DFT results

rhombohedral B₂CS (R3m) (under biaxial strain of -2.4% in the (112̄0) plane) was studied in GGA-PBEsol, where its volume equals 8.6 Å³/atom.